Simulation summary

Ge1 S6 Si1 Sr2 (Fm$\bar{3}$m) by mBEEF → formation energy -0.88 eV/atom
C5 N1 Nb6 (P$\bar{3}$1m) by r²SCAN → electronic DOS in a window of about ±0.4 eV centered on the Fermi energy 0.405 states/eV per atom